the reaction CNH* → NH* + C* on Ir(111) was studied in rev-vdW-DF2 (remark: this method missed its lab check), where its activation barrier from the adsorbed reactant equals 1.78 eV. the reaction CHCHCCH2O* → CCHCCH2O* + H* on Ru(10-11) was studied in RPBE//rev-vdW-DF2, where its activation barrier from the adsorbed reactant equals 0.76 eV. splitting of chemisorbed SiF$_2$I$_2$ into adsorbed SiF$_2$I and an iodine adatom on Si-terminated C54-type TiSi$_2$(111) was studied in rev-vdW-DF2 (remark: this method missed its lab check), where its activation barrier from the adsorbed reactant equals 0.16 eV and its energy of the transition state relative to the gas-phase reactant equals -0.30 eV. Within RPBE//rev-vdW-DF2, the splitting of cyclo[CH$_2$CH$_2$CHCHCH] into cyclopentadiene and atomic hydrogen on molybdenum (321) (all species adsorbed) is found to have an activation barrier from the adsorbed reactant of 0.47 eV. CCCCC* dissociation to CCCC* + C* on MnP-type RhSi(011) (Si termination, b < a < c setting) was studied in r²SCAN+rVV10//rev-vdW-DF2 (remark: the same calculation in rev-vdW-DF2 missed its lab check), where its activation barrier from the adsorbed reactant equals 2.12 eV. Within optB88-vdW//rev-vdW-DF2, SiBrCH$_3$* dissociation to CH$_3$* and SiBr* on the silicon-terminated hexagonal MoSi$_2$(10$\bar{1}$1) surface (remark: the same calculation in rev-vdW-DF2 missed its lab check) is found to have an activation barrier from the adsorbed reactant of 1.25 eV. the surface reaction CH$_3$CNH_ads → CH$_2$CNH_ads + H_ads on single-crystal Rh(111) was studied in RPBE//rev-vdW-DF2, where its activation barrier from the adsorbed reactant equals 0.98 eV. the reaction Ti(N(CH3)2)3(NH2)(Cp)* → Ti(N(CH3)2)3Cp(NH)* + H* on N/Ti-terminated TiN(100) was studied in RPBE//rev-vdW-DF2, where its activation barrier from the adsorbed reactant equals 1.24 eV. Within RPBE//rev-vdW-DF2, the dissociation of adsorbed Rh(CH$_3$NC(CH$_3$)NCH$_2$) into adsorbed Rh and adsorbed CH$_3$NC(CH$_3$)NCH$_2$ on Al/Rh-terminated RhAl(110) (remark: an earlier saddle may be higher) is found to have an activation barrier from the adsorbed reactant of 0.36 eV. Within r²SCAN+rVV10//rev-vdW-DF2, the reaction SiHCl* → SiH* + Cl* on Si-terminated Mo3Si(110) (remark: the same calculation in rev-vdW-DF2 missed its lab check) is found to have an activation barrier from the adsorbed reactant of 0.58 eV. Ta(NH$_2$)Br_ads → Ta(HBr)(NH)_ads on TaN(10$\bar{1}$1) (ε phase, N surface termination) was studied in rev-vdW-DF2 (remark: this method missed its lab check; only an estimate, as no saddle converged), where its activation barrier from the adsorbed reactant equals 2.67 eV. Within RPBE//rev-vdW-DF2, the reaction CH3NH2* → CH3NH* + H* on Si-terminated HfSi(210) (axes b < c < a) is found to have an activation barrier from the adsorbed reactant of 1.23 eV and an energy of the transition state relative to the gas-phase reactant of 0.32 eV. the decomposition of surface-bound Al(CH$_3$)$_2$Cl$_2$ to surface-bound Al(CH$_3$)Cl$_2$ and CH$_3$ on aluminum-terminated RuAl(100) was studied in RPBE//rev-vdW-DF2, where its activation barrier from the adsorbed reactant equals 0.23 eV. Within RPBE//rev-vdW-DF2, the reaction CH2N* → CH2* + N* on Si-terminated ZrSi2(021) (axes c < a < b) is found to have an activation barrier from the adsorbed reactant of 0.81 eV. Within optB88-vdW//rev-vdW-DF2, the reaction AlH3(N(CH3)3)* → AlH3* + N(CH3)3* on Al-terminated θ-CuAl2(001) (remark: the same calculation in rev-vdW-DF2 missed its lab check) is found to have an activation barrier from the adsorbed reactant of 0.81 eV and an energy of the transition state relative to the gas-phase reactant of -0.91 eV. the reaction Pt(CH3)2(cod)* → Pt(cyclo[CH2CH2CHCHCH2CHCHCH])(CH3)2* + H* on Si-terminated PtSi(011) (axes b < a < c) (cod: 1,5-cyclooctadiene) was studied in RPBE//rev-vdW-DF2 (remark: it probably has a faster way to split), where its activation barrier from the adsorbed reactant equals 1.32 eV and its energy of the transition state relative to the gas-phase reactant equals 1.10 eV.